DFT results

Crystal & Symmetry & Case & Functional & Energy change on hydrolysis to give H$_2$Te [eV per H₂O] \\
\hline
CdI2-type titanium ditelluride & - & anion: Te & r2SCAN+D4 & -0.48 \\
SnCd$_{14}$Te$_{16}$ & Cm, no. 8 & anion: Te & r2SCAN+rVV10 & 0.77 \\